HfMoCr4 (#216)
functional: DFT-r2SCAN
Hf 5d orbital occupancy per atom: 3.0
mean energy of the filled hafnium 5d states measured from the Fermi level: -2.44 eV
Mo 4d orbital occupancy per atom: 5.2
mean energy of the filled molybdenum 4d states measured from the Fermi level: -2.48 eV
Cr 3d orbital occupancy per atom: 5.2
mean energy of the filled chromium 3d states measured from the Fermi level: -2.14 eV

RaAu2F12 (#115)
functional: r2SCAN+SOC
energy separation of the spin-split valence bands: 0.00 meV
CB spin splitting: 0.00 meV